First-principles data

Formula; Space group; System; Theory; Result
Sb4S2Se3Te; Pm; -; PET-OMAD-S+D3(BJ) (machine-learned potential); "G_VRH 16.00 GPa; Young's modulus E in the Hill approximation 42.77 GPa; νH 0.337"
NiMn2TiO6; R3; -; DFT (PBEsol); "G_VRH 82.19 GPa; Young's modulus E in the Hill approximation 215.4 GPa; elastic stiffness constant C11 303.9 GPa; elastic stiffness constant C12 127.5 GPa; elastic stiffness constant C13 136.3 GPa; elastic stiffness constant C33 295.4 GPa"
Sc4CuSeS2; P2/m; -; MACE-MPA-0 (machine-learned potential); "G_VRH 47.33 GPa; Young's modulus E in the Hill approximation 120.2 GPa; νH 0.270; longitudinal sound velocity vl (polycrystalline) 5.900 km s⁻¹; isotropic aggregate VS 3.313 km s⁻¹; Debye temperature derived from elastic moduli 414.2 K"
Y2BiSe; Fd-3m; -; PET-OMat-S (machine-learned potential); "G_VRH 32.04 GPa; Young's modulus E in the Hill approximation 82.34 GPa; elastic stiffness constant C11 150.0 GPa; elastic stiffness constant C12 20.71 GPa; elastic stiffness constant C44 19.19 GPa; νH 0.285"
Ni3Au4; I4/mmm; -; EAM (force field); "G_VRH 31.61 GPa; Young's modulus E in the Hill approximation 88.49 GPa; elastic stiffness constant C11 190.3 GPa; elastic stiffness constant C12 117.6 GPa; elastic stiffness constant C13 141.3 GPa; elastic stiffness constant C33 149.6 GPa"
Sc3InGa2Al4Sb10; C2; -; PET-MAD-S 1.6 (machine-learned potential); "G_VRH 16.32 GPa; Young's modulus E in the Hill approximation 44.00 GPa; νH 0.348; longitudinal sound velocity vl (polycrystalline) 3.954 km s⁻¹; isotropic aggregate VS 1.907 km s⁻¹; Debye temperature derived from elastic moduli 201.6 K"
V2CrFe; Fm-3m; lattice fixed to that of V2MoFe; MACE-MPA-0 (machine-learned potential); "G_VRH 79.00 GPa; Young's modulus E in the Hill approximation 198.8 GPa; elastic stiffness constant C11 260.8 GPa; elastic stiffness constant C12 74.91 GPa; elastic stiffness constant C44 70.86 GPa; νH 0.258"
ordered Ga0.2Al0.8N; Imm2; -; DFT (r2SCAN); "G_VRH 129.1 GPa; Young's modulus E in the Hill approximation 321.4 GPa; νH 0.244; HV (empirical estimate) 19.50 GPa; longitudinal sound velocity vl (polycrystalline) 9.921 km s⁻¹"